Computed values

[r²SCAN] LaAgNb2O7 (I-4m2): largest longitudinal component of the piezoelectric stress tensor in any direction = 0.55 C/m2, magnitude of the hydrostatic piezoelectric coefficient dh = 0.0 pC/N, max. coupling kt² = 0.4 %
[r2SCAN+U and HSE06] TiV2O6 (Cm): largest longitudinal component of the piezoelectric stress tensor in any direction = 2.00 C/m2, maximum longitudinal piezoelectric coefficient d33* = 8.6 pC/N, maximum shear piezoelectric coefficient d = 12.8 pC/N, magnitude of the hydrostatic piezoelectric coefficient dh = 8.1 pC/N, maximum longitudinal piezoelectric voltage coefficient = 43.5 mV m/N, max. coupling kt² = 5.1 %
[r2SCAN+rVV10 and r2SCAN] CdS (cadmium sulfide) (R3m): largest longitudinal component of the piezoelectric stress tensor in any direction = 0.48 C/m2, maximum longitudinal piezoelectric coefficient d33* = 10.5 pC/N, maximum shear piezoelectric coefficient d = 16.2 pC/N, magnitude of the hydrostatic piezoelectric coefficient dh = 0.3 pC/N, maximum longitudinal piezoelectric voltage coefficient = 119 mV m/N, max. coupling kt² = 2.9 %
[r2SCAN+rVV10 and r2SCAN] CH3NH3AsO2·H2O (P21): largest longitudinal component of the piezoelectric stress tensor in any direction = 0.10 C/m2, maximum longitudinal piezoelectric coefficient d33* = 3.5 pC/N, magnitude of the hydrostatic piezoelectric coefficient dh = 1.9 pC/N, maximum longitudinal piezoelectric voltage coefficient = 63.6 mV m/N, max. coupling kt² = 0.3 %, maximum squared thickness-shear coupling factor = 0.7 %